DFT results

crystal & symmetry & case & theory & formation enthalpy [eV atom⁻¹] \\
\hline
InGaSSe & R3m & freestanding sheet, 1 layer thick & LDA & -0.56 \\